Calculated properties

Crystal & Space group & Method & Density [g/cm3] & Energy above the convex hull of competing phases [meV/atom] & Cohesive energy [eV/atom] \\
\hline
BaSrS₂ & #166 & r²SCAN & 3.96 & 13 & 4.87 \\